When triniobium octaiodide in R-3m is calculated with optB88-vdW//rev-vdW-DF2 (remark: not checked against measurements; open d shells are described poorly without a U), the Gibbs free energy of formation at 200 °C from solid Nb and I2 gas at 1 bar (harmonic approximation) is -0.571 eV per atom, the Gibbs free energy of formation at 300 °C from solid Nb and I2 gas at 1 bar (harmonic approximation) is -0.508 eV per atom and the Gibbs free energy of formation at 400 °C from solid Nb and I2 gas at 1 bar (harmonic approximation) is -0.446 eV per atom.
When the reaction 1/2 H2(g) → H(surface) on initially bare Cu(110), after adsorbing 22.3 H per nm² (0.72 nm² cell) is calculated with RPBE//r²SCAN+rVV10 (remark: r2SCAN+rVV10 missed its lab check), the coverage-averaged reaction energy, 0 → this coverage is 0.15 eV and the incremental reaction energy, averaged from 16.7 per nm² up to this coverage is 0.44 eV.
We ran PBEsol ΔSCF on HSE06 geometries on an O atom (bonded to 2 Si at 1.60 to 1.64 Å with an angle of 152°; 3.3 Å from the defect's centre; 1.0 Å into the amorphous SiO2 from the Si/SiO2 interface at the channel's upper face) at a Si dangling bond (backed by three Si) (charge 0; spin moment 1 μB; 0.7 Å into the Si from the Si/SiO2 interface at the channel's upper face) in a stack of HfO2/SiO2 doped with Al on (001)-oriented Si (remark: atoms' shifts narrowly missed their lab check; one small model of the interface; the mean of any spin-split line) and found that its O 1s XPS chemical shift from the mean line inside the amorphous SiO2 on the top face of the channel in the defect-free stack is -0.70 eV.
When the band of the antisymmetric Si-H stretch of SiH2 bonded to two Ge (one mode per cell) at the reacting site after the step SiH2(g) → SiH2* (at the two atoms of one dimer (bare Ge and bare Ge)) on adsorbate-free Si(001)-(2x1) (2.4 nm² cell) is calculated with PBEsol (remark: the product may have lower forms), the harmonic vibrational frequency is 2159 cm-1.
When H3PO4-induced splitting of GaF2(H2O)-OGa(OH)2(H2O) (Ga2O3 model cluster) at its Ga–O bond under aqueous conditions (3 further explicit waters, etchant at 1 mol/L, a path on which the metal first binds the new group) is calculated with ωB97M-V/SMD//B3LYP-D4 (remark: this method missed its lab check; the change with temperature is unreliable; the metal has fewer neighbors than in many solids, so may react far more easily than its film; the metal may hold too few waters; ωB97M-V's barriers on metals are below measured ones; forms with a further bridge, which can be much lower, were left out), the Gibbs free energy barrier at 80 °C (largest rise from the reactants or any preceding minimum) is 44.8 kJ mol⁻¹, the common logarithm of the transition-state theory (TST) rate per bond per second in 1 molar etchant at 80 °C is 6.2, the Gibbs free energy barrier at 160 °C (largest rise from the reactants or any preceding minimum) is 46.7 kJ mol⁻¹ and the common logarithm of the transition-state theory (TST) rate per bond per second in 1 molar etchant at 160 °C is 7.3.
When HfCl4 adsorbed on a full inhibitor layer of trichloro(propyl)silane (bound by Si(nPr)Cl3 + H* → SiC3H7Cl2* + HCl; 2.6 per nm²) on amorphous Si3N4 with 4.3 NH2 and 4.3 NH per nm² (1.16 nm² cell, gas at 10 Pa) is calculated with transition-state theory on optB88-vdW//r²SCAN+rVV10 (remark: not checked against measurements; one patch of a glass that a learned potential made; the slab has a lower form; with estimated vibrations), the log₁₀ of the equilibrium fractional surface coverage of the undissociated molecule at 250 °C, reactions excluded is -6.9.
We ran HISS on interstitial F in amorphous In-Ga-Zn oxide (In:Ga:Zn = 5:1:3) (at a site where it rests at charge -1 as a fluoride ion, with F bonded to In at 2.12 Å, Zn at 2.12 Å, Fermi level at the conduction band minimum, against ½F2) (remark: a learned potential made the glass; not checked against measurements; one site in one model) and found that its defect formation energy, q = -1 is -4.06 eV.
We ran r²SCAN-D4//ωB97X-D3(BJ) on Cl⁺ fragment ion production via e⁻ + NHCl → NH + Cl⁺ + 2e⁻ in the gas phase (remark: not checked against measurements) and found that its reaction threshold energy from thermochemistry at 0 K is 15.80 eV.
When the gas-phase protolysis IrF6 + HN(CH3)2 → Ir(N(CH3)2)F5 + HF is calculated with transition-state theory with Eckart tunneling on r²SCAN-D4//ωB97X-D3(BJ) (remark: the same calculation in ωB97M-V missed its lab check on rates; needs a change of spin, so may be far slower; strong spin-orbit coupling is left out), the log10 k_inf (quartet channel, T = 100 °C, k_inf in cm3 molecule-1 s-1) is -20.2, the log10 k_inf (quartet channel, T = 200 °C, k_inf in cm3 molecule-1 s-1) is -18.5, the log10 k_inf (quartet channel, T = 300 °C, k_inf in cm3 molecule-1 s-1) is -17.4 and the log10 k_inf (quartet channel, T = 400 °C, k_inf in cm3 molecule-1 s-1) is -16.5.
When w-Al0.75Sc0.25N with mutually compensating cation and nitrogen vacancies (4.17% and 4.17% of the respective sublattices) (stress-free, one quasi-random Al34Sc12N46 cell) is calculated with PBEsol, the √(C33^D/ρ) is 8.17 km/s.
When vacancy-mediated iron diffusion in scandium trialuminide in Pm-3m (on Al's site, paired with a vacancy of Al, rich limits set by the pure elements or spontaneous vacancies, ignoring other compounds) is calculated with PBEsol on r²SCAN geometries (remark: the same calculation in r2SCAN missed its lab check; diffusion in real samples may be far faster), the activation energy of diffusion with equilibrium vacancies, Al-rich is 3.23 eV and the activation energy of diffusion with equilibrium vacancies, Sc-rich is 2.60 eV.
When an unsupported 8-cation-layer (011) slab cleaved from ferroelectric o-ZrO2 (Pca21) (polar axis c, with 1 × (OH⁻ added on the positive face and H⁺ added on the negative face) per 38 Å² cell) is calculated with r²SCAN+rVV10 (remark: the same calculation in HSE06 missed its lab check; sensitive to the arrangement of H; the k-mesh can miss a band edge), the depth of the bulk valence band maximum below the vacuum level of the positive polar face is 7.26 eV and the E_vac − E_VBM(bulk) at the negative polar surface is 6.12 eV.
When Al on Si's site next to interstitial H in alpha-quartz SiO2 in P3221 (charge 0) is calculated with r2SCAN (remark: such values missed their lab check), the initial-state ΔBE(Si 2p) vs. defect-free crystal (single atom at r = 3.1 Å from defect center) is -0.52 eV, the initial-state ΔBE(O 1s) vs. defect-free crystal (single atom at r = 3.3 Å from defect center) is 0.20 eV, the initial-state ΔBE(O 1s) vs. defect-free crystal (single atom at r = 3.4 Å from defect center) is 0.39 eV, the initial-state ΔBE(Si 2p) vs. defect-free crystal (single atom at r = 3.4 Å from defect center) is -0.51 eV, the initial-state ΔBE(O 1s) vs. defect-free crystal (single atom at r = 3.7 Å from defect center) is 0.13 eV and the initial-state ΔBE(Si 2p) vs. defect-free crystal (single atom at r = 3.8 Å from defect center) is -0.49 eV.
When the gas-phase reaction In(CH3)3 + N2H4 → In(NH2NH)(CH3)2 + CH4 is calculated with ωB97X-D3(BJ), the singlet TS entropy relative to isolated reactants (T = 298 K, p = 1 bar) is -159.2 J/(mol K) and the ZPE correction to the singlet barrier height measured from the isolated reactants is -7.5 kJ mol⁻¹.
When the gas-phase ion-pair formation e⁻ + MoCp(OH)2 → MoCp(OH)⁺ + OH⁻ + e⁻ is calculated with PBE0-D3(BJ)//ωB97X-D3(BJ) (remark: not checked against measurements; a ground state's spin is unsure), the reaction threshold energy from thermochemistry at 0 K is 8.06 eV.
We ran optB88-vdW//rev-vdW-DF2 on the reaction Ti(N(CH3)2)* + H* → Ti* + HN(CH3)2* on Al-terminated Al3Ti(110) (remark: the same calculation in rev-vdW-DF2 missed its lab check; the program warned about an electronic state; a lower minimum lies just before the saddle) and found that its activation energy Ea (reference: reactants adsorbed separately) is 1.49 eV.